Simulation summary

AuPt<sub>5</sub>Ca<sub>6</sub> [Immm] by r2SCAN -> interband ε2 (3 eV) 5.2, interband ε2 (5 eV) 4.1
Pd<sub>6</sub>Ba<sub>2</sub>GeTe [C2/m] by r2SCAN -> colour CIELAB (L*) 75, colour CIELAB (a*) -1, colour CIELAB (b*) 1, colour CIELAB (C*) 2
HgCuPbO<sub>4</sub> [Imma] by r2SCAN+U -> electrons per atom (filled shells, Hg 5d) 9.9, band centre from the Fermi level (filled shells, Hg 5d) -5.27 eV, electrons per atom (filled shells, O 2p) 5.0, band centre from the Fermi level (filled shells, O 2p) -2.67 eV
K2BeS2 [Ibam] by r2SCAN -> field gradient Vzz (K) -1.44 ×10²¹ V/m², field gradient's asymmetry (K) 0.19, quadrupole coupling size (K) 2.09 MHz, highest NQR line (K) 1.05 MHz, field gradient Vzz (Be) -0.064 ×10²¹ V/m², field gradient's asymmetry (Be) 0.64
BiSrO<sub>2</sub>I [Cmcm] by r2SCAN shifted to the HSE06 gap -> onset of direct absorption at 1 per μm 4.34 eV, calculated onset above band gap 0.48 eV, onset of direct absorption at 10 per μm 4.84 eV, direct absorption at 589 nm 0.00 per μm, efficiency of an ideal solar cell 0.5 μm thick by direct absorption 0.0 %
Ba3In2Sb4 [C2/c] by HSE06 -> calculated least direct gap 1.00 eV, calculated band gap with spin-orbit coupling 0.75 eV, calculated least direct gap with spin-orbit coupling 0.88 eV
Pd<sub>14</sub>MnSb [P4/mmm] by r2SCAN -> energy of formation -0.21 eV/atom
FeBi<sub>3</sub>Ba<sub>4</sub>O<sub>12</sub> [Im-3m] by r2SCAN+U (remark: metallic, and in good metals electrons carry most of the heat) -> bulk over shear modulus 1.77, longitudinal sound speed 5.43 km/s, transverse sound speed 3.08 km/s, mean sound speed 3.43 km/s, Debye temperature 410 K, minimum lattice thermal conductivity 1.0 W/(m K)
Nd3CuSnSe7 [P63] by r2SCAN+rVV10 shifted to the HSE06 gap -> refractive index at long wavelengths 2.84, electronic permittivity 8.06, refractive index at 589 nm 3.16, birefringence at long wavelengths 0.060, birefringence at 589 nm 0.098, onset of direct absorption at 1 per μm 2.41 eV
In<sub>5</sub>Ir<sub>2</sub>La [Immm] by r2SCAN -> mean interband ε2 from 800 to 2500 nm 34
C<sub>18</sub>H<sub>18</sub>CuN<sub>8</sub>O<sub>16</sub> [P-1] by r2SCAN+rVV10 -> electron mass (along [01−1]) 8.5 m_e
ScBaNaSi<sub>2</sub>O<sub>7</sub> [P2<sub>1</sub>/m] by r2SCAN shifted to the HSE06 gap -> refractive index at 589 nm (at 31° from a) 1.72, refractive index at 589 nm (at 50° from c) 1.73, refractive index at 589 nm (along b) 1.74
Sn<sub>5</sub>K<sub>3</sub>Cl<sub>3</sub>F<sub>10</sub> [Cmcm] by r2SCAN+rVV10 shifted to the HSE06 gap -> refractive index at long wavelengths 1.85, electronic permittivity 3.41, refractive index at 589 nm 1.91, birefringence at long wavelengths 0.135, birefringence at 589 nm 0.164, Abbe number 20
Ca2Pd6As [C2/m] by r2SCAN -> states at the Fermi level 0.43 per eV per atom
Ni<sub>5</sub>Y<sub>2</sub>C<sub>3</sub> [P4/mbm] by r2SCAN -> field gradient Vzz (Y) 5.52 ×10²¹ V/m², field gradient's asymmetry (Y) 0.29
In<sub>3</sub>CuPt<sub>2</sub>YGd<sub>2</sub> [Amm2] by r2SCAN -> energy of formation -0.92 eV/atom